First-principles data

We ran LDA on Mg3SeTe2 in Imm2 (+0.75% biaxial strain in the (010) plane) and found that its minimum optical phonon frequency ω_min at the Γ point (imaginary modes negative) is 50.65 cm-1.

When ordered Ge₀.₅Si₂.₅N₄ in Pm, No. 6 (under biaxial strain of -3% in the (010) plane) is calculated with rev-vdW-DF2, the electron band mass is 0.50 m_e.

When SiC₂ in P3̄m1, No. 164 is calculated with Tersoff (force field) (remark: without LO-TO splitting), the highest Γ-point phonon frequency is 2277 cm-1.

We ran GW (G0W0@PBEsol) on ordered Al₀.₅In₀.₅N in R3̄m, No. 166 and found that its computed energy band gap is 2.91 eV. Experiment gives Al0.5In0.5N (alloy, wurtzite, P63mc) an optical gap of 2.56 eV (film, sputtered on sapphire, degenerate n-type 10^20-10^21 cm-3, Burstein-Moss shifted).

When PtAuRuAl in Pmmm, No. 47 (under 9 GPa) is calculated with PBEsol, the a is 3.983 Å, the b is 3.645 Å, the length of lattice vector c is 3.901 Å, the volumetric mass density is 15.25 g/cm³, the mean nearest-neighbour distance is 2.670 Å and the ⟨d⟩ from the Ru site to its 12 NNs is 2.719 Å.

We ran CHGNet 0.3.0 (machine-learned potential) on HfTiTaN₃ in P3̄m1, No. 164 (under biaxial strain of +0.75% in the (0001) plane) and found that its cell volume per atom is 10.7 A^3/atom.

We ran PBEsol on HfRuP in P6̄2m, No. 189 (under biaxial strain of -3% in the (112̄0) plane) and found that its a is 6.273 Å, its length of lattice vector c is 3.631 Å, its volumetric mass density is 12.15 g/cm³, its mean nearest-neighbour distance is 2.463 Å, its minimum first-shell distance around Hf is 2.599 Å and its distance from Hf to its farthest first-shell neighbor is 3.411 Å. Measurements on unstrained HfRuP (ordered Fe2P type, P-62m) find a = 6.414, c = 3.753 Å.

We ran PBE0@PBE on beta-P₄S₅ and found that its computed energy band gap is 3.89 eV.